1. Cs3AlGe2O7 in C2/c, (110) surface, ending in half a plane of Cs4O2 over Ge: r2SCAN filled surface states above valence top 0.24 eV, tensile surface stress averaged over directions 0.3 N/m
2. K2OsCOBr5 in Pnma, (100) surface, ending in O over Br, C and OsBr2: r²SCAN+rVV10 filled surface states above valence top 0.11 eV, tensile surface stress averaged over directions 0.2 N/m
3. Fe<sub>2</sub>GeO<sub>5</sub>(011) in P-1, #2, terminated by O over O and Fe: r²SCAN+U filled surface states above valence top 0.65 eV, empty surface states below conduction bottom 0.11 eV, tensile surface stress averaged over directions -0.1 N/m
4. AlMg<sub>2</sub>CuSe<sub>4</sub>(001) in I-42m, #121, terminated by a half layer of Mg over 2 Se: r2SCAN filled surface states above valence top 0.44 eV, tensile surface stress averaged over directions -0.8 N/m
5. GdNaO<sub>2</sub>(001) in I4<sub>1</sub>/amd, #141, terminated by O over NaGd: r2SCAN filled surface states above valence top 0.56 eV, empty surface states below conduction bottom 0.85 eV, tensile surface stress averaged over directions 1.8 N/m
6. orthorhombic TaBiO<sub>4</sub>(101), terminated by Bi over O: r2SCAN filled surface states above valence top 0.13 eV, tensile surface stress averaged over directions 2.9 N/m
7. SnBa<sub>2</sub>F<sub>8</sub>(110) in C2/m, #12, terminated by F over Ba: r2SCAN filled surface states above valence top 0.40 eV, tensile surface stress averaged over directions 1.0 N/m
8. β-Al2TiO5 in Cmcm, (100) surface, ending in Al2TiO5 over Al2TiO5: r2SCAN filled surface states above valence top 0.28 eV, empty surface states below conduction bottom 0.16 eV, tensile surface stress averaged over directions 3.2 N/m
9. Ba<sub>3</sub>TeS<sub>2</sub>(10-11) in P-3m1, #164, terminated by a half layer of Te over Ba: r²SCAN+rVV10 filled surface states above valence top 0.31 eV, tensile surface stress averaged over directions 0.4 N/m
10. AlNa<sub>3</sub>H<sub>6</sub>(100) in Fm-3m, #225, terminated by H over 2 Na and, on the other side, terminated by NaAlH<sub>4</sub> over H: r2SCAN filled surface states above valence top 0.13 eV, mean tensile surface stress averaged over directions 0.5 N/m
11. Ca4Ru2O9 in P21/c, (001) surface, ending in O over O and O: r2SCAN filled surface states above valence top 0.93 eV, tensile surface stress averaged over directions 0.7 N/m
12. tetragonal HfO<sub>2</sub>(100), terminated by HfO<sub>2</sub> over HfO<sub>2</sub>: r2SCAN filled surface states above valence top 0.18 eV, empty surface states below conduction bottom 0.82 eV, tensile surface stress averaged over directions 3.0 N/m
13. ZrPbO<sub>4</sub>(112) in I4<sub>1</sub>/a, #88, terminated by 2 O over O: r2SCAN filled surface states above valence top 0.29 eV, empty surface states below conduction bottom 0.35 eV, tensile surface stress averaged over directions 3.6 N/m
14. GeS<sub>2</sub>O<sub>6</sub>(10-1) in P2<sub>1</sub>/c, #14, terminated by O over O: r2SCAN filled surface states above valence top 0.74 eV, tensile surface stress averaged over directions 0.4 N/m
15. Zr<sub>3</sub>Ba<sub>4</sub>O<sub>10</sub>(102) in I4/mmm, #139, terminated by ZrO<sub>2</sub> over BaO, BaO, ZrO<sub>2</sub> and BaO: r2SCAN filled surface states above valence top 1.46 eV, empty surface states below conduction bottom 1.09 eV, tensile surface stress averaged over directions 0.3 N/m
16. Ba<sub>2</sub>CaB<sub>2</sub>O<sub>6</sub>(001) in C2/m, #12, terminated by Ba over 2 O: r2SCAN filled surface states above valence top 0.10 eV, tensile surface stress averaged over directions -0.1 N/m
17. ZnNiO2 in R-3m, (10-11) surface, ending in half a plane of Zn over O: r²SCAN+U filled surface states above valence top 0.38 eV, empty surface states below conduction bottom 0.68 eV, tensile surface stress averaged over directions -0.5 N/m
18. Fe<sub>2</sub>P<sub>2</sub>O<sub>7</sub>(010) in P-1, #2, terminated by 2 O over Fe: r²SCAN+U filled surface states above valence top 0.11 eV, empty surface states below conduction bottom 0.66 eV, tensile surface stress averaged over directions 3.1 N/m
19. AgAl(SO4)2 in C2/m, (110) surface, ending in half a plane of O over S, half a plane of O and 2 O: r2SCAN filled surface states above valence top 0.36 eV, tensile surface stress averaged over directions 0.6 N/m
20. La<sub>6</sub>BO<sub>6</sub>N<sub>3</sub>(100) in Cmcm, #63, terminated by La<sub>6</sub>BO<sub>6</sub>N<sub>3</sub> over La<sub>6</sub>BO<sub>6</sub>N<sub>3</sub>: r2SCAN filled surface states above valence top 0.45 eV, empty surface states below conduction bottom 0.13 eV, tensile surface stress averaged over directions -0.1 N/m
21. Pb<sub>2</sub>KBr<sub>5</sub>(112) in I4/mcm, #140, terminated by a half layer of Br over Br: r²SCAN+rVV10 filled surface states above valence top 0.15 eV, tensile surface stress averaged over directions 0.2 N/m
22. RhGaO<sub>3</sub>(01-12) in R-3, #148, terminated by 2 O over Ga: r2SCAN filled surface states above valence top 0.19 eV, empty surface states below conduction bottom 0.53 eV, tensile surface stress averaged over directions 0.7 N/m
23. C<sub>8</sub>H<sub>8</sub>Br<sub>2</sub>CoN<sub>2</sub>S<sub>2</sub>(010) in C2/c, #15, terminated by 2 Br over 4 H: r²SCAN+rVV10 filled surface states above valence top 0.34 eV, tensile surface stress averaged over directions 0.2 N/m
24. Y<sub>2</sub>S<sub>3</sub>O<sub>12</sub>(0001) in R-3c, #167, terminated by Y over 3 O: r2SCAN filled surface states above valence top 0.35 eV, empty surface states below conduction bottom 2.21 eV, tensile surface stress averaged over directions 0.1 N/m